Simulation summary

crystal  theory  nearest surface Al distance from adsorbate Ni [Å]  shortest Ni(adsorbate)–Ni(surface) bond length [Å]  nearest surface Al distance from adsorbate N [Å]  nearest surface Al distance from adsorbate C [Å]  longest C-N bond length in the adsorbate [Å]  C–C bond distance in the adsorbate [Å]
Ni(CH₃N(CH₃)CH₂CHN(CH₃)CH₃)/NiAl(100) (Al-terminated)  rev-vdW-DF2  2.33  2.61  2.10  2.13  1.55  1.53